DFT results

r2SCAN gives the (010) facet of ordered Si₀.₅Ge₀.₂₅Sn₀.₂₅ [Fmm2] (H-passivated thin film, t = 14.5 Å) an IP of 4.4 eV.